Simulation summary

[r²SCAN+rVV10] a free-standing (011) film of 8 cation layers cut from polar orthorhombic (Pca21) Hf0.5Zr0.5O2, polar axis c, Hf and Zr in alternate planes, with 3 × (O added as a peroxide) on each face per 37 Å² cell (remark: not checked against measurements; includes the effect of the field from its faces' net charge): excess stress per face along the cell's 5.25 Å edge (positive if tensile) = -2.36 N/m, excess stress per face perpendicular to the cell's 5.25 Å edge (positive if tensile) = -1.63 N/m, magnitude of the shear excess stress per face along the cell's 5.25 Å edge = 1.20 N/m